At the DFT-r2SCAN level, F diffusion in bulk fcc Rh (remark: this method missed its lab check) shows a F_Rh–V_Rh pair migration barrier of 1.91 eV and an E_mig (interstitial F) of 1.04 eV.